Computed values

Crystal, Space group, System, lab value, Method, Static dielectric constant
V2CaSrO7, C2, -, -, DFT (PBEsol), 9.3
NaCl-type BaS, -, +0.8% biaxial strain in the (111) plane, unstrained BaS (Fm-3m): static permittivity 11.3, DFT (PBEsol), 14.8
C13H11Br2N2Sb, Cm, at 2 GPa, -, DFT (PBEsol), 5.7
weberite-type NbLa3O7, Pnma, -1.2% biaxial strain in the (100) plane, -, DFT (r2SCAN), 34.0